Relaxed structures from a DFT study of these cases:
- rutile TiO2 with 1 Dy for Ti and 1 F for O in 16 formula units; lowest arrangement found, stress-free
- anatase TiO2 with 1 Dy for Ti and 1 F for O in 16 formula units; lowest arrangement found, stress-free
- α-PbO2-type TiO2 with 1 Dy for Ti and 1 F for O in 16 formula units; lowest arrangement found, stress-free

They can include metastable forms, forms that only their symmetry keeps from distorting, and reference structures, such as a clean host or a free molecule. Many lattices were held, and may come from another functional. Learned potentials proposed many of the starting structures, and made any amorphous part.

A crystal, started in the rutile structure (DyTi15O31F), loosely relaxed in PBEsol with the lattice free:
{"group": "Cm", "cell": {"a": 11.948, "b": 12.94, "c": 8.911, "beta": 132.08}, "sites": [["Dy", "2a", 0.4967, 0, 0.9926], ["F", "2a", 0.1629, 0.5, 0.3248], ["O", "2a", 0.0961, 0.5, 0.6978], ["O", "2a", 0.1026, 0, 0.6978], ["O", "2a", 0.1493, 0, 0.2976], ["O", "2a", 0.335, 0, 0.6692], ["O", "2a", 0.3492, 0.5, 0.6975], ["O", "2a", 0.4055, 0.5, 0.3138], ["O", "2a", 0.4091, 0, 0.3138], ["O", "4b", 0.098, 0.2558, 0.1948], ["O", "4b", 0.122, 0.0987, 0.0007], ["O", "4b", 0.1232, 0.1529, 0.494], ["O", "4b", 0.1284, 0.3485, 0.5044], ["O", "4b", 0.1484, 0.3974, 0.0064], ["O", "4b", 0.1529, 0.25, 0.805], ["O", "4b", 0.3504, 0.25, 0.1998], ["O", "4b", 0.3587, 0.1026, 0.0063], ["O", "4b", 0.3717, 0.1528, 0.4941], ["O", "4b", 0.377, 0.3485, 0.5045], ["O", "4b", 0.3797, 0.4014, 0.0008], ["O", "4b", 0.405, 0.2424, 0.8094], ["Ti", "2a", 0.1233, 0, 0.4881], ["Ti", "2a", 0.1318, 0.5, 0.5329], ["Ti", "2a", 0.2572, 0, 0.0231], ["Ti", "2a", 0.2666, 0.5, 0.023], ["Ti", "2a", 0.3657, 0, 0.4881], ["Ti", "2a", 0.4021, 0.5, 0.5329], ["Ti", "2a", 0.4968, 0.5, 0.993], ["Ti", "4b", 0.1186, 0.2512, 0.9851], ["Ti", "4b", 0.2389, 0.2513, 0.4771], ["Ti", "4b", 0.366, 0.2487, 0.9848], ["Ti", "4b", 0.4896, 0.25, 0.4785]]}

A crystal, started in the rutile structure (DyTi15O31F), loosely relaxed in PBEsol with the lattice free:
{"group": "Cm", "cell": {"a": 11.944, "b": 12.94, "c": 8.907, "beta": 131.93}, "sites": [["Dy", "2a", 0.0038, 0, 0.0117], ["F", "2a", 0.4025, 0.5, 0.308], ["O", "2a", 0.0961, 0, 0.6949], ["O", "2a", 0.0969, 0.5, 0.6919], ["O", "2a", 0.1539, 0.5, 0.3061], ["O", "2a", 0.1686, 0, 0.3388], ["O", "2a", 0.3386, 0.5, 0.6781], ["O", "2a", 0.3581, 0, 0.7091], ["O", "2a", 0.4049, 0, 0.3092], ["O", "4b", 0.0989, 0.2432, 0.1976], ["O", "4b", 0.1231, 0.4012, 0.0043], ["O", "4b", 0.1243, 0.3475, 0.4962], ["O", "4b", 0.1294, 0.1518, 0.5081], ["O", "4b", 0.1468, 0.1025, 0.005], ["O", "4b", 0.1525, 0.2498, 0.8065], ["O", "4b", 0.351, 0.2497, 0.2009], ["O", "4b", 0.3558, 0.3979, 0.0054], ["O", "4b", 0.373, 0.3484, 0.496], ["O", "4b", 0.378, 0.153, 0.5051], ["O", "4b", 0.3803, 0.0986, 0.0027], ["O", "4b", 0.4054, 0.2571, 0.8116], ["Ti", "2a", 0.0089, 0.5, 0.0171], ["Ti", "2a", 0.1186, 0.5, 0.4864], ["Ti", "2a", 0.1557, 0, 0.5393], ["Ti", "2a", 0.2295, 0.5, 0.9727], ["Ti", "2a", 0.2526, 0, 0.9956], ["Ti", "2a", 0.3766, 0, 0.4964], ["Ti", "2a", 0.3782, 0.5, 0.5148], ["Ti", "4b", 0.1168, 0.2485, 0.9869], ["Ti", "4b", 0.2392, 0.2493, 0.4786], ["Ti", "4b", 0.3636, 0.2518, 0.9862], ["Ti", "4b", 0.49, 0.2509, 0.4799]]}

A crystal, started in the rutile structure (1 Dy, 1 F, 31 O and 15 Ti atoms), loosely relaxed in PBEsol with the lattice free:
48
Lattice="4.5821 4.5749 5.9742 4.5737 4.5833 -5.9742 -4.6807 4.6821 -5.9806" pbc="T T T"
O 0.788 8.338 -10.421
Ti -0.081 9.239 -8.914
Dy 2.269 6.848 -7.435
O 0.718 8.403 -7.439
Ti -0.103 4.682 -5.965
Ti -0.08 9.237 -5.962
Ti 4.441 9.225 -5.968
O -3.267 6.022 -5.946
O 3.103 12.391 -5.946
Ti 4.515 4.62 -5.825
O 1.301 5.942 -5.694
O 3.181 7.821 -5.698
O -0.971 5.515 -4.453
O 0.793 8.334 -4.453
O 3.607 10.093 -4.454
O 0.879 3.669 -4.441
O 3.674 5.45 -4.44
Ti 2.164 6.96 -4.368
O 5.455 8.245 -4.44
O -1.398 3.237 -3.198
O 5.885 10.522 -3.202
Ti -0.147 4.654 -3.01
O -1.474 7.81 -2.953
Ti 4.468 9.27 -3.013
O 1.312 10.601 -2.953
O 3.156 3.175 -2.94
O 1.333 5.989 -2.898
O 5.947 5.965 -2.937
O 3.136 7.789 -2.898
Ti 2.182 2.352 -1.459
O -1.008 5.426 -1.468
O 3.659 5.465 -1.456
Ti 2.344 6.778 -1.465
Ti 6.787 6.96 -1.458
F 0.876 8.25 -1.461
O 3.699 10.133 -1.468
O 0.802 3.624 -1.45
O 5.504 8.325 -1.449
O 3.16 3.172 0.028
O 1.332 5.987 -0.022
O 5.95 5.962 0.026
O 3.138 7.791 -0.023
Ti 2.165 6.958 1.443
Ti 2.201 2.36 1.52
O 3.679 5.445 1.526
Ti 6.779 6.941 1.536
Ti 4.521 4.613 2.908
O 3.821 5.299 4.518

A crystal, started in the rutile structure (DyTi15O31F), loosely relaxed in PBEsol with the lattice free:
{"group": "Cm", "cell": {"a": 11.943, "b": 12.939, "c": 8.918, "beta": 131.98}, "sites": [["Dy", "2a", 0.129, 0, 0.0086], ["F", "2a", 0.0282, 0, 0.3052], ["O", "2a", 0.0291, 0.5, 0.3053], ["O", "2a", 0.2213, 0.5, 0.6878], ["O", "2a", 0.2215, 0, 0.6912], ["O", "2a", 0.2792, 0.5, 0.3031], ["O", "2a", 0.2933, 0, 0.3351], ["O", "2a", 0.4636, 0.5, 0.6745], ["O", "2a", 0.4832, 0, 0.7065], ["O", "4b", 0.0009, 0.1519, 0.4976], ["O", "4b", 0.0044, 0.3473, 0.5058], ["O", "4b", 0.0062, 0.4013, 0.001], ["O", "4b", 0.0302, 0.2438, 0.8068], ["O", "4b", 0.2224, 0.2422, 0.1923], ["O", "4b", 0.249, 0.4013, 0.0024], ["O", "4b", 0.2507, 0.3475, 0.4967], ["O", "4b", 0.2573, 0.1519, 0.5094], ["O", "4b", 0.2705, 0.1024, 0.9988], ["O", "4b", 0.2777, 0.2499, 0.8026], ["O", "4b", 0.4749, 0.2497, 0.1969], ["O", "4b", 0.4797, 0.3977, 0.9998], ["Ti", "2a", 0.0015, 0.5, 0.4919], ["Ti", "2a", 0.0025, 0, 0.5107], ["Ti", "2a", 0.1337, 0.5, 0.0125], ["Ti", "2a", 0.2429, 0.5, 0.4815], ["Ti", "2a", 0.2806, 0, 0.535], ["Ti", "2a", 0.354, 0.5, 0.9678], ["Ti", "2a", 0.3759, 0, 0.9886], ["Ti", "4b", 0.0089, 0.2483, 0.018], ["Ti", "4b", 0.1392, 0.2492, 0.5242], ["Ti", "4b", 0.2616, 0.2485, 0.0179], ["Ti", "4b", 0.3901, 0.25, 0.5261]]}

A crystal, started in the rutile structure (DyTi15O31F), loosely relaxed in PBEsol with the lattice free:
{"group": "Cm", "cell": {"a": 11.952, "b": 12.947, "c": 8.895, "beta": 132.05}, "sites": [["Dy", "2a", 0.3708, 0, 0.4903], ["F", "2a", 0.0369, 0.5, 0.8226], ["O", "2a", 0.0233, 0, 0.7955], ["O", "2a", 0.2083, 0, 0.1665], ["O", "2a", 0.2227, 0.5, 0.1953], ["O", "2a", 0.2787, 0.5, 0.8112], ["O", "2a", 0.2832, 0, 0.811], ["O", "2a", 0.4701, 0, 0.1955], ["O", "2a", 0.4759, 0.5, 0.1958], ["O", "4b", 0.0044, 0.3484, 0.0063], ["O", "4b", 0.0212, 0.3977, 0.5019], ["O", "4b", 0.0257, 0.2498, 0.3019], ["O", "4b", 0.2248, 0.2499, 0.6977], ["O", "4b", 0.2317, 0.1028, 0.502], ["O", "4b", 0.2477, 0.1529, 0.9954], ["O", "4b", 0.2526, 0.3485, 0.0067], ["O", "4b", 0.2544, 0.4013, 0.5003], ["O", "4b", 0.2771, 0.2433, 0.3056], ["O", "4b", 0.4725, 0.2435, 0.6925], ["O", "4b", 0.4963, 0.4016, 0.4997], ["O", "4b", 0.4981, 0.3472, 0.9951], ["Ti", "2a", 0.0046, 0.5, 0.0293], ["Ti", "2a", 0.1299, 0, 0.5174], ["Ti", "2a", 0.1397, 0.5, 0.5185], ["Ti", "2a", 0.2387, 0, 0.9842], ["Ti", "2a", 0.2755, 0.5, 0.0293], ["Ti", "2a", 0.3705, 0.5, 0.4884], ["Ti", "2a", 0.4968, 0.5, 0.9846], ["Ti", "4b", 0.0155, 0.2513, 0.5169], ["Ti", "4b", 0.1365, 0.2506, 0.0211], ["Ti", "4b", 0.2613, 0.249, 0.5138], ["Ti", "4b", 0.3862, 0.25, 0.0203]]}

A crystal, started in the rutile structure (DyTi15O31F), relaxed in PBEsol with the lattice free:
{"group": "Cm", "cell": {"a": 12.94, "b": 11.948, "c": 9.254, "beta": 134.35}, "sites": [["Dy", "2a", 0.3609, 0, 0.9957], ["F", "2a", 0.0241, 0, 0.2948], ["O", "2a", 0.0256, 0.5, 0.8086], ["O", "2a", 0.0413, 0.5, 0.3275], ["O", "2a", 0.0446, 0, 0.8126], ["O", "2a", 0.2105, 0, 0.6671], ["O", "2a", 0.22, 0.5, 0.196], ["O", "2a", 0.2257, 0.5, 0.6996], ["O", "2a", 0.2326, 0, 0.1949], ["O", "4b", 0.0272, 0.2508, 0.8057], ["O", "4b", 0.0355, 0.25, 0.3134], ["O", "4b", 0.2239, 0.2512, 0.2004], ["O", "4b", 0.2265, 0.2502, 0.6969], ["O", "4b", 0.2748, 0.1512, 0.0067], ["O", "4b", 0.2769, 0.1233, 0.495], ["O", "4b", 0.2795, 0.3792, 0.0038], ["O", "4b", 0.2835, 0.3766, 0.5069], ["O", "4b", 0.4731, 0.375, 0.4951], ["O", "4b", 0.4762, 0.3801, 0.0028], ["O", "4b", 0.4763, 0.1257, 0.5031], ["O", "4b", 0.4775, 0.14, 0.0029], ["Ti", "2a", 0.3627, 0.5, 0.9813], ["Ti", "2a", 0.3671, 0, 0.478], ["Ti", "2a", 0.3684, 0.5, 0.4764], ["Ti", "4b", 0.114, 0.3745, 0.9855], ["Ti", "4b", 0.1183, 0.1271, 0.9858], ["Ti", "4b", 0.1312, 0.3765, 0.503], ["Ti", "4b", 0.138, 0.1344, 0.5186], ["Ti", "4b", 0.3673, 0.2494, 0.4791], ["Ti", "4b", 0.3882, 0.2566, 0.0215]]}

A crystal, started in the rutile structure (DyTi15O31F), relaxed in r2SCAN+rVV10 with the lattice free:
{"group": "Cm", "cell": {"a": 12.927, "b": 11.991, "c": 9.234, "beta": 134.41}, "sites": [["Dy", "2a", 0.3615, 0, 0.9962], ["F", "2a", 0.0241, 0, 0.2947], ["O", "2a", 0.0251, 0.5, 0.8077], ["O", "2a", 0.0419, 0.5, 0.3282], ["O", "2a", 0.0436, 0, 0.8115], ["O", "2a", 0.2105, 0, 0.6665], ["O", "2a", 0.2197, 0.5, 0.1962], ["O", "2a", 0.226, 0.5, 0.7001], ["O", "2a", 0.2329, 0, 0.1949], ["O", "4b", 0.0266, 0.2508, 0.8044], ["O", "4b", 0.0353, 0.2502, 0.3128], ["O", "4b", 0.2239, 0.2511, 0.2003], ["O", "4b", 0.2267, 0.25, 0.6972], ["O", "4b", 0.2744, 0.1507, 0.0058], ["O", "4b", 0.2764, 0.1233, 0.4941], ["O", "4b", 0.2798, 0.3792, 0.0041], ["O", "4b", 0.2837, 0.3765, 0.5072], ["O", "4b", 0.4731, 0.375, 0.4945], ["O", "4b", 0.4763, 0.3801, 0.0031], ["O", "4b", 0.4767, 0.1256, 0.5034], ["O", "4b", 0.4777, 0.14, 0.0025], ["Ti", "2a", 0.363, 0.5, 0.9816], ["Ti", "2a", 0.3678, 0, 0.4801], ["Ti", "2a", 0.369, 0.5, 0.4788], ["Ti", "4b", 0.1146, 0.3744, 0.9865], ["Ti", "4b", 0.1186, 0.1272, 0.9867], ["Ti", "4b", 0.1305, 0.3763, 0.5027], ["Ti", "4b", 0.1375, 0.1342, 0.5179], ["Ti", "4b", 0.3684, 0.2497, 0.4813], ["Ti", "4b", 0.3869, 0.2563, 0.0194]]}

A crystal, started in the rutile structure (DyTi15O31F), relaxed in LDA with the lattice free:
{"group": "Cm", "cell": {"a": 12.828, "b": 11.869, "c": 9.144, "beta": 134.5}, "sites": [["Dy", "2a", 0.3506, 0, 0.9947], ["F", "2a", 0.0245, 0, 0.2952], ["O", "2a", 0.0251, 0.5, 0.804], ["O", "2a", 0.0417, 0.5, 0.3249], ["O", "2a", 0.0478, 0, 0.8112], ["O", "2a", 0.2117, 0, 0.6671], ["O", "2a", 0.2204, 0.5, 0.1958], ["O", "2a", 0.2249, 0.5, 0.6989], ["O", "2a", 0.235, 0, 0.1931], ["O", "4b", 0.0241, 0.2514, 0.8025], ["O", "4b", 0.0374, 0.2501, 0.3123], ["O", "4b", 0.2212, 0.2521, 0.1996], ["O", "4b", 0.2286, 0.2507, 0.698], ["O", "4b", 0.2732, 0.1553, 0.0071], ["O", "4b", 0.2771, 0.1223, 0.4935], ["O", "4b", 0.279, 0.3788, 0.0046], ["O", "4b", 0.2858, 0.3777, 0.5092], ["O", "4b", 0.4741, 0.1357, 0.0003], ["O", "4b", 0.4743, 0.3741, 0.4944], ["O", "4b", 0.4761, 0.3811, 0.0028], ["O", "4b", 0.4772, 0.1266, 0.502], ["Ti", "2a", 0.3602, 0.5, 0.9822], ["Ti", "2a", 0.3723, 0.5, 0.4821], ["Ti", "2a", 0.3724, 0, 0.4861], ["Ti", "4b", 0.1138, 0.3749, 0.9887], ["Ti", "4b", 0.1184, 0.1274, 0.9895], ["Ti", "4b", 0.1306, 0.3765, 0.5012], ["Ti", "4b", 0.1382, 0.1342, 0.5171], ["Ti", "4b", 0.3704, 0.2499, 0.4853], ["Ti", "4b", 0.3868, 0.2561, 0.0166]]}

A crystal, started in the columbite structure (1 Dy, 1 F, 31 O and 15 Ti atoms), loosely relaxed in PBEsol with the lattice free:
48
Lattice="4.5826 5.5094 0.0396 4.6043 -5.5275 0.0292 -0.0745 -0.0092 -9.853" pbc="T T T"
O 3.359 -3.323 -9.525
O 8.095 -0.655 -9.365
F 3.435 2.071 -9.363
O 3.395 -0.563 -9.232
Ti 4.567 -4.495 -8.614
Ti 2.226 -1.787 -8.597
Ti 6.882 -1.781 -8.469
Ti 4.671 0.825 -8.473
O 0.982 -0.635 -7.78
O 5.843 -3.453 -7.72
O 5.606 -0.675 -7.712
O 5.82 2.08 -7.738
O 3.302 -2.11 -6.962
O 8.094 0.65 -6.972
O 3.519 0.643 -6.893
O 3.328 3.379 -6.934
Ti 2.271 1.763 -6.113
Ti 6.839 1.751 -6.113
Ti 4.577 4.555 -6.147
Ti 4.491 -1.023 -6.033
O 5.806 -2.126 -5.284
O 0.994 0.649 -5.295
O 5.575 0.647 -5.331
O 5.76 3.382 -5.321
O 3.287 -3.453 -4.541
O 3.473 -0.691 -4.494
O 8.119 -0.641 -4.487
O 3.268 2.088 -4.496
Ti 4.485 -4.572 -3.695
Ti 2.146 -1.804 -3.693
Ti 6.88 -1.782 -3.684
Ti 4.538 0.956 -3.673
O 5.696 -0.59 -3.012
O 0.978 -0.626 -2.863
O 5.717 2.087 -2.831
O 5.736 -3.354 -2.749
O 3.123 -2.231 -2.196
O 3.494 0.688 -2.078
O 8.093 0.635 -2
O 3.303 3.432 -2.037
Ti 2.217 1.797 -1.329
Dy 4.614 -1.127 -1.172
Ti 6.855 1.806 -1.223
Ti 4.559 4.54 -1.17
O 1.037 0.652 -0.409
O 5.681 0.698 -0.264
O 5.822 3.443 -0.339
O 6.121 -2.294 -0.172

A crystal, started in the columbite structure (1 Dy, 1 F, 31 O and 15 Ti atoms), loosely relaxed in PBEsol with the lattice free:
48
Lattice="4.5732 5.5016 0.0357 4.6247 -5.544 0.0268 -0.0676 -0.008 -9.8204" pbc="T T T"
O 3.305 -3.428 -9.42
O 3.5 -0.686 -9.428
O 8.096 -0.681 -9.355
O 3.322 2.106 -9.363
Ti 4.538 -4.544 -8.576
Ti 2.298 -1.777 -8.497
Ti 6.826 -1.804 -8.538
Ti 4.519 0.931 -8.548
O 0.983 -0.672 -7.838
O 5.768 2.094 -7.759
O 5.816 -3.445 -7.746
O 5.595 -0.694 -7.687
O 3.304 -2.104 -6.953
O 3.517 0.615 -6.964
O 3.248 3.406 -6.959
O 8.085 0.636 -6.932
Ti 2.294 1.771 -6.172
Ti 6.778 1.727 -6.136
Ti 4.524 4.517 -6.15
Ti 4.603 -1.051 -6.039
O 1.122 0.542 -5.527
O 5.57 0.562 -5.281
O 5.693 3.384 -5.293
O 5.742 -2.258 -5.16
O 3.089 -3.32 -4.629
O 3.513 -0.678 -4.471
O 8.094 -0.742 -4.526
O 3.309 2.043 -4.488
Dy 4.656 -4.42 -3.741
Ti 2.212 -1.821 -3.728
Ti 4.531 0.931 -3.65
Ti 6.935 -1.825 -3.567
O 1.062 -0.7 -2.778
O 5.659 -0.675 -2.812
O 5.812 2.045 -2.776
O 6.068 -3.307 -2.639
O 3.403 -2.209 -2.115
O 3.567 0.602 -2.011
O 3.422 3.462 -1.998
F 8.031 0.565 -1.883
Ti 4.607 -1.064 -1.232
Ti 2.36 1.774 -1.153
Ti 6.74 1.879 -1.101
Ti 4.645 4.506 -1.112
O 5.647 0.622 -0.359
O 1.03 0.665 -0.417
O 5.88 -2.107 -0.323
O 5.862 3.37 -0.331

A crystal, started in the columbite structure (1 Dy, 1 F, 31 O and 15 Ti atoms), loosely relaxed in PBEsol with the lattice free:
48
Lattice="4.5848 5.5089 -0.025 4.6035 -5.5243 -0.0164 0.0449 0.0077 -9.8475" pbc="T T T"
O 3.368 -3.349 -9.481
O 3.609 -0.635 -9.522
O 8.211 -0.615 -9.483
O 3.399 2.13 -9.495
Ti 4.753 1.051 -8.768
Ti 6.927 -1.751 -8.684
Ti 4.579 -4.477 -8.625
Ti 2.348 -1.667 -8.604
O 5.782 -3.272 -7.995
O 5.762 -0.598 -7.854
O 5.893 2.186 -7.837
O 1.142 -0.512 -7.696
O 3.741 0.569 -7.225
O 3.376 3.517 -7.063
O 3.386 -2.051 -7.001
O 8.155 0.735 -7.021
Ti 4.556 -0.775 -6.303
Dy 2.31 1.697 -6.18
Ti 6.904 1.847 -6.175
Ti 4.551 4.599 -6.134
O 5.642 0.722 -5.37
O 5.838 3.451 -5.364
F 5.803 -2.02 -5.31
O 0.832 0.581 -5.167
O 3.481 -0.518 -4.673
O 3.335 -3.329 -4.535
O 8.033 -0.648 -4.54
O 3.424 2.234 -4.361
Ti 4.543 -4.486 -3.657
Ti 2.271 -1.692 -3.734
Ti 4.615 1.023 -3.692
Ti 6.987 -1.763 -3.542
O 5.855 -3.382 -2.886
O 5.608 -0.633 -2.917
O 5.86 2.163 -2.896
O 1.033 -0.629 -2.831
O 3.338 -2.059 -2.126
O 3.543 0.691 -2.089
O 8.107 0.671 -2.064
O 3.353 3.472 -1.999
Ti 4.606 -0.956 -1.284
Ti 6.925 1.867 -1.296
Ti 2.297 1.789 -1.225
Ti 4.643 4.618 -1.185
O 5.867 -2.063 -0.497
O 5.671 0.677 -0.501
O 1.041 0.69 -0.402
O 5.846 3.46 -0.392

A crystal, started in the columbite structure (1 Dy, 1 F, 31 O and 15 Ti atoms), loosely relaxed in PBEsol with the lattice free:
48
Lattice="4.5891 5.5102 0.0232 4.6059 -5.524 0.033 -0.0608 0.0088 -9.843" pbc="T T T"
O 3.306 2.154 -9.455
O 3.333 -3.37 -9.358
O 8.106 -0.658 -9.43
O 3.551 -0.63 -9.328
Ti 6.977 -1.886 -8.658
Ti 4.568 -4.554 -8.566
Ti 2.27 -1.747 -8.581
Ti 4.515 1.044 -8.619
O 5.78 -3.377 -7.794
F 5.623 -0.669 -7.8
O 0.996 -0.645 -7.736
O 5.786 2.102 -7.747
O 8.106 0.643 -6.952
O 3.501 0.682 -6.994
O 3.274 3.459 -7.022
O 3.262 -2.077 -6.945
Ti 2.186 1.792 -6.198
Ti 6.861 1.766 -6.15
Ti 4.572 4.498 -6.095
Ti 4.453 -0.951 -6.039
O 5.667 0.561 -5.488
O 5.708 -2.09 -5.325
O 0.975 0.62 -5.339
O 5.726 3.322 -5.173
O 3.092 2.249 -4.682
O 3.303 -3.448 -4.495
O 3.469 -0.693 -4.529
O 8.104 -0.644 -4.474
Ti 4.538 -4.562 -3.692
Ti 6.82 -1.79 -3.719
Ti 2.292 -1.835 -3.568
Dy 4.57 1.142 -3.649
O 1.048 -0.643 -2.854
O 5.822 -3.448 -2.846
O 5.669 -0.691 -2.76
O 6.038 2.241 -2.616
O 3.396 3.33 -2.156
O 3.446 -2.092 -1.993
O 8.169 0.611 -1.994
O 3.451 0.578 -1.836
Ti 2.21 1.777 -1.286
Ti 4.633 -0.951 -1.166
Ti 4.612 4.482 -1.25
Ti 7.002 1.771 -1.105
O 5.893 -2.096 -0.359
O 1.034 0.655 -0.382
O 5.679 0.675 -0.312
O 5.871 3.457 -0.312

A crystal, started in the columbite structure (1 Dy, 1 F, 31 O and 15 Ti atoms), loosely relaxed in PBEsol with the lattice free:
48
Lattice="4.58 5.5156 0.0258 4.5999 -5.532 0.0331 -0.0639 0.0065 -9.8581" pbc="T T T"
O 3.094 -3.269 -9.606
O 8.028 -0.718 -9.498
O 3.473 -0.658 -9.42
O 3.263 2.051 -9.446
Dy 4.54 -4.445 -8.592
Ti 2.283 -1.817 -8.552
Ti 6.835 -1.817 -8.567
Ti 4.527 0.963 -8.585
O 5.604 -0.661 -7.761
O 1.047 -0.712 -7.716
O 5.807 2.049 -7.742
O 6.002 -3.285 -7.59
O 3.384 -2.194 -7.037
O 3.537 0.621 -6.956
O 3.4 3.412 -6.961
O 8.016 0.548 -6.734
Ti 4.622 -1.007 -6.112
Ti 2.396 1.838 -6.138
Ti 6.837 1.758 -6.08
Ti 4.566 4.534 -6.118
O 5.589 0.619 -5.274
O 1.061 0.698 -5.325
O 5.839 3.417 -5.288
O 5.847 -2.077 -5.248
O 3.328 -3.418 -4.489
O 3.528 -0.664 -4.528
O 3.355 2.129 -4.463
O 8.142 -0.657 -4.4
Ti 4.666 -4.537 -3.792
Ti 2.257 -1.78 -3.704
Ti 4.544 0.936 -3.662
Ti 6.887 -1.777 -3.617
O 0.991 -0.655 -2.913
O 5.781 2.116 -2.862
O 5.823 -3.434 -2.834
O 5.618 -0.674 -2.782
O 3.294 -2.081 -2.071
O 3.539 0.63 -2.046
F 8.053 0.687 -2.026
O 3.29 3.431 -2.043
Ti 4.551 -1.04 -1.192
Ti 2.297 1.776 -1.242
Ti 6.661 1.906 -1.16
Ti 4.587 4.519 -1.206
O 1.089 0.557 -0.615
O 5.599 0.616 -0.375
O 5.706 3.376 -0.358
O 5.773 -2.206 -0.278

A crystal, started in the columbite structure (1 Dy, 1 F, 31 O and 15 Ti atoms), relaxed in PBEsol with the lattice free:
48
Lattice="4.6007 5.5225 0.026 4.5757 -5.5019 0.0426 -0.0743 0.015 -9.8455" pbc="T T T"
O 3.459 -0.602 -9.46
O 3.209 2.119 -9.468
O 3.216 -3.396 -9.424
O 8.008 -0.651 -9.412
Ti 6.631 -1.729 -8.786
Ti 4.513 -4.509 -8.605
Ti 2.244 -1.756 -8.63
Ti 4.469 1.058 -8.571
O 1.056 -0.541 -7.976
O 5.69 -3.363 -7.762
O 5.533 -0.599 -7.795
O 5.678 2.23 -7.656
F 3.114 3.312 -7.198
O 3.266 -2.041 -6.978
O 3.462 0.697 -6.976
O 8.041 0.726 -7.001
Ti 4.53 -0.944 -6.14
Ti 2.126 1.758 -6.13
Ti 6.873 1.832 -6.097
Dy 4.56 4.428 -6.128
O 5.822 -2.065 -5.341
O 5.608 0.657 -5.321
O 1.05 0.659 -5.25
O 6.003 3.285 -5.118
O 3.371 2.207 -4.65
O 3.401 -3.418 -4.495
O 3.536 -0.61 -4.517
O 8 -0.549 -4.285
Ti 4.612 1.048 -3.736
Ti 4.499 -4.54 -3.571
Ti 2.33 -1.768 -3.638
Ti 6.833 -1.768 -3.63
O 5.581 -0.619 -2.851
O 5.829 -3.409 -2.834
O 1.026 -0.68 -2.841
O 5.833 2.08 -2.798
O 3.525 0.663 -2.106
O 3.321 3.406 -2.065
O 3.342 -2.113 -2.014
O 8.115 0.676 -1.943
Ti 4.491 -0.875 -1.273
Ti 2.254 1.763 -1.277
Ti 4.573 4.518 -1.215
Ti 6.842 1.799 -1.142
O 5.759 -2.096 -0.452
O 1.01 0.665 -0.466
O 5.827 3.415 -0.374
O 5.605 0.674 -0.342

A crystal, started in the columbite structure (1 Dy, 1 F, 31 O and 15 Ti atoms), loosely relaxed in r2SCAN+rVV10 with the lattice free:
48
Lattice="4.5967 5.5202 0.0272 4.5765 -5.5036 0.0419 -0.0747 0.0132 -9.8579" pbc="T T T"
O 3.455 -0.6 -9.473
O 3.21 2.119 -9.483
O 3.218 -3.395 -9.436
O 8.003 -0.655 -9.424
Ti 6.626 -1.732 -8.795
Ti 4.507 -4.517 -8.617
Ti 2.241 -1.753 -8.641
Ti 4.466 1.058 -8.582
O 1.059 -0.541 -7.978
O 5.681 -3.364 -7.774
O 5.536 -0.597 -7.801
O 5.668 2.234 -7.66
F 3.108 3.301 -7.215
O 3.267 -2.047 -6.986
O 3.457 0.692 -6.988
O 8.03 0.714 -7.01
Ti 4.528 -0.944 -6.148
Ti 2.12 1.754 -6.142
Ti 6.876 1.828 -6.103
Dy 4.553 4.406 -6.132
O 5.821 -2.068 -5.349
O 1.052 0.654 -5.258
O 5.61 0.653 -5.323
O 5.999 3.277 -5.116
O 3.374 2.214 -4.661
O 3.411 -3.412 -4.502
O 3.534 -0.605 -4.523
O 7.993 -0.548 -4.294
Ti 4.609 1.05 -3.742
Ti 4.501 -4.544 -3.579
Ti 2.332 -1.769 -3.643
Ti 6.83 -1.767 -3.633
O 5.827 -3.408 -2.838
O 1.03 -0.677 -2.843
O 5.583 -0.617 -2.849
O 5.829 2.082 -2.798
O 3.519 0.657 -2.11
O 3.321 3.399 -2.069
O 3.345 -2.117 -2.018
O 8.109 0.668 -1.948
Ti 4.493 -0.879 -1.272
Ti 2.254 1.759 -1.279
Ti 4.572 4.513 -1.217
Ti 6.842 1.793 -1.145
O 1.012 0.66 -0.464
O 5.754 -2.103 -0.448
O 5.82 3.407 -0.37
O 5.607 0.667 -0.339

A crystal, started in the columbite structure (1 Dy, 1 F, 31 O and 15 Ti atoms), loosely relaxed in LDA with the lattice free:
48
Lattice="4.5623 5.4558 0.0321 4.5482 -5.4443 0.0425 -0.0807 0.0094 -9.7702" pbc="T T T"
O 3.428 -0.598 -9.381
O 3.173 2.091 -9.396
O 3.187 -3.366 -9.346
O 7.946 -0.653 -9.328
Ti 6.571 -1.726 -8.715
Ti 2.219 -1.752 -8.557
Ti 4.472 -4.482 -8.539
Ti 4.433 1.037 -8.505
O 1.044 -0.536 -7.904
O 5.644 -3.327 -7.704
O 5.486 -0.594 -7.733
O 5.626 2.204 -7.582
F 3.075 3.26 -7.152
O 3.24 -2.031 -6.919
O 3.431 0.677 -6.92
O 7.976 0.692 -6.938
Ti 4.495 -0.932 -6.088
Ti 2.099 1.731 -6.094
Dy 4.51 4.344 -6.071
Ti 6.832 1.807 -6.038
O 5.779 -2.051 -5.3
O 5.564 0.638 -5.279
O 1.035 0.637 -5.208
O 5.954 3.236 -5.062
O 3.347 2.192 -4.631
O 3.383 -3.373 -4.461
O 3.509 -0.595 -4.476
O 7.94 -0.544 -4.247
Ti 4.573 1.037 -3.711
Ti 2.317 -1.754 -3.601
Ti 6.775 -1.763 -3.602
Ti 4.473 -4.505 -3.55
O 5.792 -3.375 -2.817
O 1.018 -0.67 -2.816
O 5.538 -0.612 -2.831
O 5.793 2.056 -2.768
O 3.499 0.653 -2.093
O 3.319 -2.099 -1.988
O 3.29 3.36 -2.049
O 8.058 0.653 -1.918
Ti 4.467 -0.858 -1.255
Ti 2.238 1.745 -1.266
Ti 4.536 4.465 -1.197
Ti 6.801 1.779 -1.133
O 5.716 -2.085 -0.454
O 0.999 0.649 -0.461
O 5.781 3.367 -0.357
O 5.563 0.655 -0.336
